crystal  symmetry  method  formation energy from the elements [eV per atom]
BiAlO3  R3m  DFT-r2SCAN  -2.3
Ba₃In₂O₅Cl₂  No. 139  r2SCAN+rVV10  -2.6
ordered In₂Se₂.₅S₀.₅  No. 1  DFT-r2SCAN  -0.7
Rb3SiO3(NH2)  P-1  DFT-r2SCAN  -1.7